{"formula": "silicon carbodiimide nitride (Si2CN4)", "sg": "Aea2", "case": "Ru substitutional on Si (RuSi)", "xc": "r2SCAN", "Bader charge of the Ru atom (defect charge +1) [e]": 1.59, "Bader charge of the Ru atom (defect charge 0) [e]": 1.44, "Bader charge of the Ru atom (defect charge -1) [e]": 1.28}
{"formula": "luzonite-type Ga3AlAs4", "case": "Ru substitutional on Al (RuAl), alloy with an ordered atomic arrangement", "xc": "r2SCAN", "remark": "this charge state isn't settled", "Bader charge of the Ru atom (defect charge -1) [e]": 0.09}
{"formula": "antiferroelectric lead zirconium oxide", "case": "Ru substitutional on Zr (RuZr)", "xc": "r2SCAN", "Bader charge of the Ru atom (defect charge -2) [e]": 1.19}